Calculated properties

Task: estimate the r2SCAN result for RhPdZn2 (Fm-3m).
Answer: formation energy -0.6 eV per atom

Q: What does r2SCAN give for PdPt2AuO6 (Cmmm)?
A: The formation energy is -0.5 eV per atom.

Q: What does r2SCAN give for CeIr4B4 (P42/n)?
A: The formation energy is -0.6 eV per atom.

Task: estimate the r2SCAN result for H6 Ir1 Li1 Tl2 (P-3m1).
Answer: formation energy -0.2 eV per atom

Task: estimate the r2SCAN result for Mg2NbPt3Sb3 (Cc).
Answer: formation energy -0.8 eV per atom

Q: What does r2SCAN+rVV10 give for Ag2 Ge1 Si1 Te4 (Fmm2)?
A: The formation energy is 0.0 eV per atom.

Q: What does r2SCAN+U give for Ce5 O12 V2 (P1)?
A: The formation energy is -3.5 eV per atom.

Task: estimate the r2SCAN+rVV10 result for C10H10N2O8S2Zn (P-1).
Answer: formation energy -0.6 eV per atom